DFT results

- TiPdBa2O6 in Fm-3m: DFT-r2SCAN (remark: without LO-TO splitting) top zone-centre optical mode 716 cm⁻¹
- Cs2ZnSiO4 in I-4: DFT (LDA) mean atomic volume 16.0 Å³ per atom
- PdK2H3 in Immm: DFT-r2SCAN density 3.07 g cm⁻³, energy above the convex hull of competing phases 45 meV atom⁻¹, cohesive energy (E_coh) 2.43 eV per atom, DOS(EF) 0.14 per eV per atom
- NbTi2O2N3 in Cmc2_1: DD-r2SCANH with spin-orbit coupling DD-r2SCANH minimum direct gap minus fundamental gap 0.13 eV